TiNbNi(010) in Ima2, 6.1 Å slab
functional: r²SCAN
electronic density of states near the Fermi level (within about 0.2 eV): 1.094 states/eV per atom

Zr₂Ti₃Ge₄(010) in P2₁/c, 10.3 Å slab
functional: r²SCAN
electronic density of states near the Fermi level (within about 0.2 eV): 0.709 states/eV per atom

TiRuRhAl(110) in F4̄3m, 4.3 Å slab
functional: HSE06
electronic density of states near the Fermi level (within about 0.2 eV): 0.437 states/eV per atom

CoNi2Te2 in Ibam, (010) surface, 20.7 Å film
functional: HSE06
electronic density of states near the Fermi level (within about 0.2 eV): 0.347 states/eV per atom

TiPdIn in P6₃/mmc
functional: GGA-PBEsol
electronic density of states near the Fermi level (within about 0.2 eV): 0.753 states/eV per atom

YTi2Co2 in I4/mmm, (100) surface, 8.2 Å film
functional: r2SCAN+rVV10
electronic density of states near the Fermi level (within about 0.2 eV): 1.108 states/eV per atom

SrPtZn(100) in P4/nmm, 10.8 Å slab
functional: r²SCAN
electronic density of states near the Fermi level (within about 0.2 eV): 0.345 states/eV per atom

In₈Al(100) in I4/mmm, 5.1 Å slab
functional: r²SCAN
electronic density of states near the Fermi level (within about 0.2 eV): 0.566 states/eV per atom

Nb₅CrMn₄ in P4/mmm
functional: r2SCAN+rVV10
electronic density of states near the Fermi level (within about 0.2 eV): 0.413 states/eV per atom
spin polarization P close to the Fermi level: -31.84 %
maximum local spin moment: 1.086 μB

ScHfP₂(110) in I4₁/amd, 7.4 Å slab
functional: HISS
electronic density of states near the Fermi level (within about 0.2 eV): 0.376 states/eV per atom

BaCaLa(100) in P4/nmm, 3.9 Å slab
functional: HSE06
remark: doubtful: a label or description may not fit the structure that was computed
electronic density of states near the Fermi level (within about 0.2 eV): 1.391 states/eV per atom

Pd₂InAl in P4/mmm
functional: HISS
electronic density of states near the Fermi level (within about 0.2 eV): 0.240 states/eV per atom